Computed values

formula, theory, remark, result
ZnxCd1−xSe (x = 0.6875)–Zn0.5625Cd0.1875Mg0.25S0.625Se0.375 heterointerface (substrate: Zn0.75Cd0.25Se(001)), HSE06 + spin-orbit coupling, -, conduction band offset ΔEc (positive if lower in Zn0.6875Cd0.3125Se) 0.306 eV; valence band offset ΔEv (positive if lower in Zn0.5625Cd0.1875Mg0.25S0.625Se0.375) 0.450 eV; calculated band gap of Zn0.6875Cd0.3125Se 1.91 eV; calculated band gap of Zn0.5625Cd0.1875Mg0.25S0.625Se0.375 2.66 eV
GaAs1−xSbx (x = 0.125)–AlxGa1−xAs (x = 0.1875) heterointerface (substrate: GaAs(001)), HSE06 + spin-orbit coupling, -, conduction band offset ΔEc (positive if lower in GaAs0.875Sb0.125) 0.154 eV; valence band offset ΔEv (positive if lower in Al0.1875Ga0.8125As) 0.323 eV; calculated band gap of GaAs0.875Sb0.125 1.06 eV; calculated band gap of Al0.1875Ga0.8125As 1.53 eV
In0.25Al0.125Ga0.625As–Al0.625Ga0.375As0.75Sb0.25 heterointerface (substrate: GaAs(001)), HSE06 + spin-orbit coupling, -, conduction band offset ΔEc (positive if lower in In0.25Al0.125Ga0.625As) 0.351 eV; valence band offset ΔEv (positive if lower in Al0.625Ga0.375As0.75Sb0.25) -0.0873 eV; calculated band gap of In0.25Al0.125Ga0.625As 1.16 eV; calculated band gap of Al0.625Ga0.375As0.75Sb0.25 1.42 eV
KSbO3–BaxPb1−xTiO3 (x = 0.5) heterointerface (substrate: SrTiO3(001)), a dielectric-dependent hybrid + spin-orbit coupling, this method failed a lab check: barrier for electrons, conduction band offset ΔEc (positive if lower in KSbO3) 2.55 eV
β-Ga2O3–β-(InxGa1−x)2O3 (x = 0.25) heterointerface (substrate: β-In0.25Ga1.75O3(001)), a dielectric-dependent hybrid + spin-orbit coupling, -, conduction band offset ΔEc (positive if lower in β-Ga2O3) -0.237 eV; calculated band gap of β-Ga2O3 4.80 eV; calculated band gap of β-In0.5Ga1.5O3 4.56 eV
CdxMg1−xSe (x = 0.8125)–Hg0.1875Cd0.8125S0.375Se0.625 heterointerface (substrate: ZnTe(001)), HSE06 + spin-orbit coupling, -, conduction band offset ΔEc (positive if lower in Cd0.8125Mg0.1875Se) -0.401 eV; valence band offset ΔEv (positive if lower in Hg0.1875Cd0.8125S0.375Se0.625) -0.125 eV; calculated band gap of Cd0.8125Mg0.1875Se 1.74 eV; calculated band gap of Hg0.1875Cd0.8125S0.375Se0.625 1.21 eV
ZnO–MgxZn1−xO (x = 0.125) heterointerface (substrate: Cd0.125Zn0.875O(10−10)), HSE06 + spin-orbit coupling, -, conduction band offset ΔEc (positive if lower in ZnO) 0.159 eV; calculated band gap of ZnO 2.40 eV; calculated band gap of Mg0.125Zn0.875O 2.65 eV
β-(AlxGa1−x)2O3 (x = 0.125)–β-AlxIn1−xGaO3 (x = 0.75) heterointerface (substrate: β-Al0.25Ga1.75O3(001)), a dielectric-dependent hybrid + spin-orbit coupling, -, conduction band offset ΔEc (positive if lower in β-Al0.25Ga1.75O3) 0.201 eV; calculated band gap of β-Al0.25Ga1.75O3 5.30 eV; calculated band gap of β-Al0.75In0.25GaO3 5.55 eV
AlAs1−xPx (x = 0.4375)–AlAs heterointerface (substrate: AlAs0.5625P0.4375(001)), HSE06 + spin-orbit coupling, -, conduction band offset ΔEc (positive if lower in AlAs0.5625P0.4375) 0.0748 eV; valence band offset ΔEv (positive if lower in AlAs) -0.256 eV; calculated band gap of AlAs0.5625P0.4375 2.04 eV; calculated band gap of AlAs 1.86 eV
GaAs1−xPx (x = 0.25)–AlxGa1−xAs (x = 0.1875) heterointerface (substrate: GaAs(001)), HSE06 + spin-orbit coupling, -, conduction band offset ΔEc (positive if lower in GaAs0.75P0.25) -0.0128 eV; valence band offset ΔEv (positive if lower in Al0.1875Ga0.8125As) 0.0405 eV; calculated band gap of GaAs0.75P0.25 1.51 eV; calculated band gap of Al0.1875Ga0.8125As 1.53 eV
BaxSr1−xTiO3 (x = 0.5)–SrTiO3 heterointerface (substrate: KTaO3(001)), a dielectric-dependent hybrid + spin-orbit coupling, this method failed a lab check: barrier for electrons, conduction band offset ΔEc (positive if lower in Ba0.5Sr0.5TiO3) 0.159 eV
CdxMg1−xS (x = 0.875)–MgS heterointerface (substrate: Cd0.875Mg0.125S(001)), HSE06 + spin-orbit coupling, -, conduction band offset ΔEc (positive if lower in Cd0.875Mg0.125S) 1.32 eV; valence band offset ΔEv (positive if lower in MgS) 0.662 eV; calculated band gap of Cd0.875Mg0.125S 2.35 eV; calculated band gap of MgS 4.33 eV